First-principles data

compound & symmetry & method & result \\
\hline
WTi$_{3}$ & P2$_{1}$/m, No. 11 & r2SCAN & states at Fermi level with spin-orbit coupling 1.43 per eV per atom; cohesive energy with spin-orbit coupling 5.34 eV/atom \\
SnPdRhLaAs & P4/nmm, No. 129 & r2SCAN & states at Fermi level with spin-orbit coupling 0.47 per eV per atom \\